When the (11-20) surface of TlPtAsO6 (P312) (10.2 Å film) is calculated with HSE12s, the computed minimum direct band gap is 1.909 eV.

We ran r2SCAN+D3(BJ)-ATM on the (100) surface of ZrNbGa (P4/nmm, #129) (9.6 Å thin film) and found that its DOS near E$_{F}$ (about ±0.2 eV) is 0.859 states/eV per atom.

We ran GGA-PBEsol on the (100) surface of Pb$_{5}$Se$_{4}$Te (Immm, #71) (8.7 Å thin film) and found that its ionisation energy is 4.45 eV.

We ran r2SCAN+SOC on the (10-10) surface of HfIrIn (P-62m, #189) (8.8 Å thin film) and found that its DOS near E$_{F}$ (about ±0.2 eV) is 0.455 states/eV per atom.

When Cu at the Mg position (CuMg) in BaCaMg (I4mm, #107) (sublattice concentration 1/9) is calculated with AM05, the DOS near E$_{F}$ (about ±0.4 eV) is 1.102 states/eV per atom.

When Zn at the Mg position (ZnMg) in CaMgP (I4/mmm, #139) (sublattice concentration 1/10) is calculated with HSE (remark: doubtful: it includes the strain energy of another functional's geometry), the energy of substitution is 0.48 eV.

When Ti$_{2}$AgAl$_{3}$ (Cmmm, #65) is calculated with GGA-PBEsol, the cell volume per atom is 15.8 Å³ per atom.

When Ag at the W position (AgW) in scheelite-type BaWO$_{4}$ (I4$_{1}$/a, #88) (sublattice concentration 1/4) is calculated with LDA, the cell spin magnetic moment is 2.999 μ_B and the highest spin moment of any atom is 0.533 μ_B.

When Se at the S position (Se$_\text{S}$) (4-fold site) in V$_{4}$AlS$_{8}$ (F-43m, #216) (sublattice concentration 1/16) is calculated with PBEsol+DMFT, the long-time d-shell moment in the paramagnet (maximum over sites) is 0.947 μ_B and the maximum instantaneous local moment of a d shell is 2.017 μ_B.

We ran r2SCAN+SOC on the (11-20) surface of SrAs (P-6m2, #187) (12.0 Å thin film) (remark: doubtful: it includes the strain energy of another functional's geometry) and found that its surface energy is 0.85 J m-2.

When the (11-20) surface of TaTiSi2 (R-3m) (7.1 Å film) is calculated with PET-OMat-S (machine-learned potential), the surface energy is 1.76 J m-2.

We ran r2SCAN+D3(BJ) on Hf2SnSe6 (C2/m) and found that its formation energy per atom is -1.15 eV per atom.

When the (100) surface of TaW$_{4}$Mo$_{4}$ (I4/mmm, #139) (9.5 Å thin film) is calculated with r2SCAN+SOC, the workfunction is 4.14 eV.

We ran LDA on a sheet of Hf2S3Se (P-3m1) (1 layer) and found that its E$_{vac}$ − E$_{CBM}$ is 5.53 eV.

We ran GGA-PBEsol on Mg$_{2}$Cd$_{3}$STe$_{4}$ (Imm2, #44) (remark: doubtful) and found that its average ε$_{∞}$ is 7.155 and its orientationally averaged refractive index in the long-wavelength limit is 2.675.

We ran PET-OMat-S (machine-learned potential) on a neutral S vacancy (site 1 of 4) in In5S7 (C2/m) (36-atom cell, S-rich) and found that its defect formation enthalpy ΔH$_{f}$ is 1.37 eV.

When Ca$_{2}$Ni (Cmcm, #63) is calculated with HSE, the computed E$_{gap}$ is 0.00 eV.

We ran GGA-PBEsol on Ba$_{2}$IrCu (R3m, #160) and found that its DOS near E$_{F}$ (about ±0.4 eV) is 0.669 states/eV per atom.

When the (11-20) surface of InGa$_{3}$PAs$_{3}$ (R3m, #160) (10.1 Å thin film) is calculated with AM05 (remark: doubtful: it includes the strain energy of another functional's geometry), the surface energy is 0.56 J m-2.

When TaNbO$_{5}$ (Cm, #8) is calculated with HSE06+BSE, the ground-state direct-exciton binding energy is 0.722 eV, the E$_{X}$ (lowest bright state) is 3.813 eV and the refractive index at λ = 589 nm from the Bethe–Salpeter equation is 2.140.

When Pt$_{6}$Cu$_{5}$Sb (Immm, #71) is calculated with PET-OMat-S (machine-learned potential), the shear modulus (VRH average) is 57.73 GPa, the Young's modulus E in the Hill approximation is 156.6 GPa, the polycrystalline Poisson's ratio ν (Hill average) is 0.356, the longitudinal wave velocity of the polycrystalline aggregate is 4.103 km/s, the shear sound speed (polycrystalline) is 1.939 km/s and the Debye temperature (elastic) is 266.3 K.

We ran HISS on a (110) film of MgZrZn2 (about 9 Å thick, with Ag for the outermost Mg) and found that its computed E$_{gap}$ is 0.00 eV.

When KNa$_{2}$YCl$_{6}$ (R3, #146) is calculated with GGA-PBEsol, the cell volume per atom is 27.5 Å³ per atom.

When Pt$_{2}$NiSi$_{4}$ (R-3m, #166) is calculated with rev-vdW-DF2, the DOS near E$_{F}$ (about ±0.4 eV) is 0.357 states/eV per atom.

When HfZrAu$_{2}$ (P4mm, #99) is calculated with WC, the DOS near E$_{F}$ (about ±0.4 eV) is 0.527 states/eV per atom.

We ran r²SCAN on Si at the P position (SiP) (site 2 of 2) in Al$_{3}$P$_{2}$As (P2$_{1}$, #4) (sublattice concentration 1/16) (remark: doubtful) and found that its cell spin magnetic moment is 0.250 μ_B and its highest spin moment of any atom is 0.059 μ_B.

We ran LDA on PtPdSi$_{4}$ (R-3m, #166) and found that its DOS near E$_{F}$ (about ±0.2 eV) is 0.325 states/eV per atom.

We ran r²SCAN on SrPd$_{4}$Ag (F-43m, #216) and found that its unit-cell parameter a is 7.619 Å.

We ran GGA-PBEsol on a neutral missing Cu atom (VCu) in SrScCuTe$_{3}$ (Cmcm, #63) (36-atom cell, chemical potentials of the pure elements) and found that its defect formation enthalpy ΔH$_{f}$ is 0.32 eV.

When Ni at the Fe position (NiFe) in Fe$_{2}$B$_{3}$ (P6$_{3}$/mmc, #194) (dopant: Ni, 25%) is calculated with r²SCAN, the DOS near E$_{F}$ (about ±0.4 eV) is 0.358 states/eV per atom.

When the (100) surface of Au$_{2}$GeSb (Pmmn, #59) (12.5 Å thin film) is calculated with r²SCAN, the mean nearest-neighbor separation is 2.685 Å, the film thickness measured between the outermost atomic centers is 10.54 Å and the shortest interatomic distance is 2.590 Å.

When a (010) film of TaMoSi (about 12 Å thick ({100} on the underlying tetragonal axes), with V for the outermost Ta) is calculated with GGA-PBEsol, the magnetic moment per atom is 0.11 μB/atom.